{"compound": "LaPt4Pd", "space_group": "P6/mmm, #191", "method": "r2SCAN-L", "computed energy gap [eV]": 0.00}
{"compound": "Fe4Pt3Pd2", "space_group": "C2/m, #12", "method": "HSE12s", "computed energy gap [eV]": 0.00}
{"compound": "MgMn2Cl6", "space_group": "C2/m, #12", "system": "free-standing 2D crystal, layer number N = 1", "method": "HSE06", "remark": "not the ground state", "computed energy gap [eV]": 4.80}
{"compound": "Mg2ScSn3", "system": "(100)-oriented film, t_film ≈ 9 Å, surface ∥ parent {110}_tet", "method": "HISS", "computed energy gap [eV]": 0.00}
{"compound": "Ge2STe (11-20) surface", "space_group": "R3m, #160", "system": "4.0 Å slab", "method": "HSE06", "computed energy gap [eV]": 1.45}
{"compound": "LaCN2F", "space_group": "P21/m, #11", "method": "HSE06", "computed energy gap [eV]": 4.22}
{"compound": "Ta4W", "system": "(100) film, about 7 Å thick ({210} on the underlying cubic axes)", "method": "HSE06", "computed energy gap [eV]": 0.00}
{"compound": "LaCoN3 (1 0 0) surface", "space_group": "P-1, #2", "system": "12.1 Å slab", "method": "HSE06", "computed energy gap [eV]": 1.61}